Simulation summary

Crystal, Space group, lab value, Functional, Result
GaP, R-3m, GaP (F-43m): band gap = 2.24 eV (300 K), PBE0@PBE, calculated band gap E_g 2.11 eV
α-molybdenum diboride, -, -, SCAN, electronic density of states near the Fermi level (within about 0.2 eV) 0.472 states/eV per atom; mean Fermi velocity ⟨v_F⟩ 6.787 10⁵ m/s
VNbO2Se2, "Cmmm, No. 65", -, hybrid DFT (HSE06), magnetic moment per atom 0.00 μ_B/atom
RuNi2Si6, "P-3m1, No. 164", -, DFT (LDA), electronic density of states near the Fermi level (within about 0.2 eV) 0.243 states/eV per atom